Zr2VN3 (space group Immm), (010) surface, 8.9 Å film by LDA → density of states within about 0.2 eV of the Fermi level 0.537 states/eV per atom, largest spin moment on one atom 0.002 μB
MgBa, (101)-oriented slab, ≈12 Å thick, Ba → La substitution at the outermost Ba sites by vdW-DF-cx → density of states within about 0.2 eV of the Fermi level 1.216 states/eV per atom